Simulation summary

| compound | symmetry | case | method | remark | result |
|---|---|---|---|---|---|
| β-Si₃N₄(0001) with 6.0 NH₂/nm² and 6.0 NH/nm² | - | band of the C-C stretch of CH3 bonded to C (mixed with the C-C stretch of C bonded to three C and Ru; the lower in wavenumber of 2 such; one mode per cell) at the reacting site after the step Ru(dmbd)(CO)3 → Ru(dmbd)(CO)2* + CO (dmbd = 2,3-dimethylbutadiene), slab model with a cell area of 1.5 nm² | rev-vdW-DF2 | such values missed their lab check in r2SCAN+rVV10; the product may have lower forms | harmonic wavenumber 717 cm-1 |
| non-crystalline In-Ga oxide of metal composition In:Ga = 1:5 | - | O atom (neighbours Ga at 1.88 Å (which has 4 O), Ga at 1.90 Å (4 O), Ga at 1.93 Å (4 O); 3.81 Å from the defect) at an O vacancy (charge +2; the missing O was bonded to 3 Ga; nearest metals Ga at 1.7 Å, Ga at 2.1 Å, Ga at 2.2 Å, Ga at 2.5 Å and Ga at 3.3 Å) | HSE06 on r2SCAN geometries | such values missed their lab check; a learned potential made the glass | quadrupole coupling C_Q of ¹⁷O 4.73 MHz; field-gradient asymmetry η 0.33 |
| MoCp2Cl2 adsorbed on Mo(110) precovered with 11.4 O per nm² | - | periodic surface cell of 1.75 square nanometres | rev-vdW-DF2 | the layer has a lower arrangement that the search missed | net Bader charge on the adsorbate 0.14 e; work function change on adsorption -2.07 eV; highest harmonic wavenumber of the adsorbate 3183 cm-1 |
| hydroxylated monoclinic HfO2(-111), with 2.3 terminal OH and 2.3 bridging OH per nm², after adding 3.1 HF per nm² | - | one impact of a neutral 25 eV Ar atom, normal incidence, aimed 0.1 Å from the highest Hf atom, on a line passing 0.69 Å from an F 0.3 Å above the top and 0.10 Å from an Hf 1.6 Å below the top, slab at 0 K | r2SCAN molecular dynamics | not checked against measurements; one trajectory, not a mean | number of the slab's bonds left broken (between the atoms that remain, after relaxing) 1; number of new bonds in the slab (between the atoms that remain, after relaxing) 1 |
| MoN | Pnma | vacancy-mediated migration of lithium, on the Mo site, paired with a V_Mo, axes b < c < a | RPBE on r2SCAN geometries | the same calculation in r2SCAN missed its lab check; the perfect host can distort, which makes this less sure; a structure wasn't relaxed in its final electronic state | activation energy of diffusion at a fixed vacancy concentration 2.45 eV |
| the aqueous oxidation of the Ge-Si bond of GeH2F-SiH3 (a cluster model of SiGe) by peracetic acid | - | 3 further explicit waters, etchant at 1 mol/L, multistep oxidation | B3LYP-D4/C-PCM | this method missed its lab check; ωB97M-V's barriers for Ge and SiGe are far above those from measured etch rates | Gibbs energy rise at 25 °C (between the two points that set ωB97M-V's barrier) 77.5 kJ/mol |
| oxidation in aqueous solution of the Si-Si bond in Si(OH)₂-Si on an edge of a ten-silicon-atom cage capped with H, mimicking a (100) face, by H₂O₂ together with HCl | - | nonconcerted oxidation, 3 additional explicit H₂O, 1 M preformed etchant complex | LC-ωPBE-D3(BJ)/SMD//B3LYP-D4 | this method missed its lab check; in ωB97M-V/SMD it lies below a neighboring minimum, so is no barrier from that side | Gibbs energy of the second transition state relative to the separated reactants (H transfer, 25 °C) 56.8 kJ/mol |
| GeSe (amorphous) | - | reaction Ge-Se + CH3OH → Ge-OCH3 + H-Se of one molecule with one Ge-Se bond, mean value for 3 representative bonds | PBE0-D3(BJ) on r2SCAN+rVV10 geometries | the same calculation in r2SCAN+rVV10 missed its lab check on reaction energies; a learned potential made the glass; many such bonds gave no path; at some sites the search may have missed a lower form; at some sites it includes a lasting rearrangement of the glass | reaction energy (from the free gas and the empty glass, negative if favourable) 1.63 eV |
| reaction Rh(C2H4)(Cp)* → Rh(C2H4)* + (Cp)* on Rh(100) | - | - | RPBE//rev-vdW-DF2 | this method puts whole depositions too far uphill; a bond is so stretched that an adsorbate may be little more than its pieces; a pose with a barely broken bond is lower | reaction energy (each species adsorbed separately) -0.73 eV |
| pristine Co(0001) | - | ordered monolayer of the phosphonic acid C11H26NO3P (R-PO(OH)2 → RPO3H* + ½ H2, R = 11-aminoundecyl), grafting density 4.76 molecules/nm², 1 per simulation cell | BEEF-vdW on rev-vdW-DF2 geometries | not checked against measurements; uncertain by about 0.2 μB | change in the ferromagnetic slab's spin moment on coating 0.0 μB per molecule |
| GeSe₂ (amorphous) | - | one triplet O2 molecule, at the bottleneck of one simulation cell, centered 2.06 Å from the nearest atom of the unperturbed glass, shortest guest–host contact O···Se 2.94 Å | PBE0-D3(BJ) on r2SCAN+rVV10 geometries | not checked against measurements; a learned potential made the glass; the search can miss sites where the gas takes an electron or reacts | barrier to permeation (highest point of the easiest path through the glass, relative to the free gas) 0.56 eV; barrier to diffusion (highest point of the easiest path through the glass, relative to the lowest site) 0.70 eV |
| gas-phase O + Ga(C₂H₅)₃ abstraction product complex before dissociation into Ga(CH₃CH)(C₂H₅)₂ and OH | - | in the S = 1 spin state | ωB97X-D3(BJ) | - | entropy at 298 K and 1 bar relative to the separated reactants -90.1 J/(mol K); Ga-O distance (additional bond between the two reactants) 1.82 Å; Ga-O Mayer bond order (additional bond between the two reactants) 1.08; total Hirshfeld charge on the first reactant's atoms 0.42 e; net spin population on the first reactant's atoms 1.96 |
| aqueous H₂O₂ + F⁻ oxidation of the Si–C bond of Si(OSiH₃)₂(OH)–CH₃, a cluster model of low-κ OSG | - | nonconcerted oxidation, 3 additional explicit H₂O, 1 M preformed etchant complex | PBE0-D3(BJ)/SMD//B3LYP-D4 | this method missed its lab check | Gibbs energy barrier at 25 °C (largest rise from the reactants or any minimum reached first) 145.4 kJ/mol; log10 of the Eyring rate per bond in s⁻¹ (25 °C, 1 mol/L of preassociated etchant) -12.7 |
| wurtzite GaN | P6₃mc | As(N)-P(N) pair, charge +1, C1 symmetry, atom: the defect's P, with 4 Ga as neighbours | r²SCAN | - | on-site force constant (stiffest axis, with all other atoms held) 22.0 eV/Å²; on-site force constant (middle axis, with all other atoms held) 21.0 eV/Å²; on-site force constant (softest axis, with all other atoms held) 14.3 eV/Å² |
| vapor-phase conversion of GaH₂F and BH₃ into GaH₃ and BH₂F by exchange of ligands | - | - | ωB97M-V//ωB97X-D3(BJ) | not checked against measurements | reaction enthalpy at 298 K -49.0 kJ/mol; Gibbs energy of reaction at 100 °C and 1 bar -48.8 kJ/mol; Gibbs energy of reaction at 200 °C and 1 bar -48.6 kJ/mol; Gibbs energy of reaction at 300 °C and 1 bar -48.3 kJ/mol; Gibbs energy of reaction at 400 °C and 1 bar -48.0 kJ/mol |
| amorphous Ga-Zn oxide (Ga:Zn = 1:5) | - | Zn atom (bonded to 4 O; 3.73 Å from the defect) at an O vacancy holding one H (charge -1; as H on metal; the missing O was bonded to 4 Zn; nearest metals Zn at 1.6 Å, Zn at 1.7 Å, Zn at 1.7 Å, Zn at 2.2 Å and Zn at 3.5 Å) | r²SCAN | not checked against measurements; a learned potential made the glass; metals trap two of the electrons, and in HSE06 such forms are almost never as stable as charge +1; without the cell's charged background, about 0.2 eV higher per unit of positive charge; with the core hole its sign may differ | initial-state Zn 1s binding-energy shift (relative to its element's mean in the defect-free film) -0.12 eV; initial-state Zn 1s binding-energy shift (relative to the same atom without the defect) -0.11 eV |